| compound | symmetry | method | calculated smallest direct gap [eV] |
|---|---|---|---|
| InGa3BP5 | No. 160 | evGW0@r2SCAN | 1.013 |